Computed values

Task: estimate the rVV10 result for Pd substituting for Mo in MoO3-II (P21/m) (1 in 8) (remark: doubtful: the cell isn't fully relaxed).
Answer: ΔE_sub 9.9 eV

Q: What does r2SCAN give for Nb_Ti in orthorhombic Mg2TiO4 (#55) (on 1 of 4 sublattice sites)?
A: The ΔE_sub is 1.9 eV.